protonolysis intermediate (IrClF5 + HCl → IrCl2F4 + HF, gas phase), S = 3/2, reacting bonds limited to Ir-F (old) and H-F (new) by ωB97X-D3(BJ) -> Ir–F distance (bond broken in the reaction) 2.17 angstrom, MBO of the Ir–F bond that breaks in the reaction 0.28, H–Cl distance (bond broken in the reaction) 1.89 angstrom, MBO of the H–Cl bond that breaks in the reaction 0.24, Ir-Cl bond distance (bond that forms during the reaction) 3.65 angstrom, Ir-Cl MBO (bond formed on reaction) 0.02